DFT results

trigonal WHfTe4 [#156] by PET-OMat-S (machine-learned potential) (remark: doubtful: it includes the strain energy of another functional's geometry) → E_form -0.31 eV per atom
tetragonal Ta3Si5 [#123] by DFT-PBE (remark: doubtful: it includes the strain energy of another functional's geometry) → E_form 0.10 eV per atom
In2AlP2As [P3m1] by DFT-r2SCAN → E_form -0.45 eV per atom
trigonal TiRu3CN3 [#156] by PET-OMat-S (machine-learned potential) → E_form 0.14 eV per atom
hexagonal ZrMoSi [#189] by DFT-PBE (remark: doubtful: it includes the strain energy of another functional's geometry) → E_form -0.65 eV per atom
tetragonal BaPd2Sb2 [#123] by DFT-PBEsol → E_form -0.70 eV per atom
cubic Sr2HfSnO6 [#225] by DFT-r2SCAN (remark: doubtful: it includes the strain energy of another functional's geometry) → E_form -3.12 eV per atom
tetragonal TlSbTe2 [#123] by DFT-PBEsol → E_form 0.06 eV per atom
cubic CsCr2O6 [#227] by DFT (LDA) (remark: doubtful: it includes the strain energy of another functional's geometry) → E_form -2.12 eV per atom
cubic La4CoZn [#216] by DFT-PBE → E_form -0.17 eV per atom
monoclinic ordered Hf0.25Zr0.5Ti0.25O2 [#8] by DFT-r2SCAN → E_form -3.68 eV per atom
cubic Eu2ErTaO6 [#225] by PBE+U → E_form -3.54 eV per atom
orthorhombic CuGaO2 [#36] by rev-vdW-DF2 → E_form -1.18 eV per atom
tetragonal Pb2RuSnO6 [#87] by SevenNet-0 (machine-learned potential) → E_form -1.17 eV per atom
rhombohedral ZrSi5N8 [#166] by DFT-PBE → E_form -0.75 eV per atom
rhombohedral InNO3 [#160] by SevenNet-0 (machine-learned potential) (remark: doubtful: it relaxed to a cell whose proportions differ from the given one's by over 8%) → E_form -0.56 eV per atom
SrAl2SnO6 [I-42m] by DFT-PBEsol → E_form -2.58 eV per atom
tetragonal ordered Ba0.5Sr0.5TiO3 [#123] by DFT-PBEsol → E_form -3.27 eV per atom
orthorhombic Fe3Co2Pt [#65] by DFT-PBEsol (remark: doubtful: it includes the strain energy of another functional's geometry) → E_form 0.01 eV per atom
rhombohedral Hg2SbBr [#160] by DFT (LDA) → E_form -0.19 eV per atom
Nb2CGe MAX phase by rVV10 (remark: doubtful: it includes the strain energy of another functional's geometry) → E_form -0.50 eV per atom
trigonal B2NP [#164] by PET-OMAD-S (machine-learned potential) (remark: doubtful: it includes the strain energy of another functional's geometry) → E_form 1.03 eV per atom
orthorhombic Cr2MoN3 [#71] by DFT-PBEsol (remark: doubtful: it includes the strain energy of another functional's geometry) → E_form -0.69 eV per atom
hexagonal ZrNiAl [#189] by PET-OMat-S (machine-learned potential) → E_form -0.65 eV per atom
rhombohedral NbSSe [#160] by DFT-PBE (remark: doubtful: it includes the strain energy of another functional's geometry) → E_form -0.95 eV per atom
Ti2VCN2 [P-3m1] by DFT-PBE (remark: doubtful) → E_form -1.22 eV per atom
cubic HfSe2 [#225] by DFT-PBE → E_form -0.96 eV per atom
MgS [F-43m] by DFT-PBEsol → E_form -1.41 eV per atom; vs observed: MgS (Fm-3m): formation enthalpy -346 kJ/mol, or -1.793 eV/atom (298.15 K)
tetragonal IrNiSi4 [#123] by PET-OMat-S (machine-learned potential) → E_form -0.44 eV per atom
NbMoAl10 [P312] by DFT-PBE → E_form -0.23 eV per atom
rhombohedral ordered In0.5GaAl0.5O3 [#146] by DFT-PBE → E_form -1.97 eV per atom
monoclinic ordered Ga0.75In0.25Bi [#8] by r2SCAN+D3(BJ) (remark: doubtful: it includes the strain energy of another functional's geometry) → E_form 0.03 eV per atom